{"compound": "GeSi3", "space_group": "P-4m2", "system": "Cu on Ge's site, an ordered alloy", "method": "HSE", "distance from the Cu atom to its nearest neighbour, Si (charge 0) [Å]": 2.31, "displacement of the Cu atom from the lattice site (charge 0) [Å]": 0.01, "distance from the Cu atom to its nearest neighbour, Si (charge -1) [Å]": 2.27, "displacement of the Cu atom from the lattice site (charge -1) [Å]": 0.08, "distance from the Cu atom to its nearest neighbour, Si (charge -2) [Å]": 2.26, "displacement of the Cu atom from the lattice site (charge -2) [Å]": 0.04}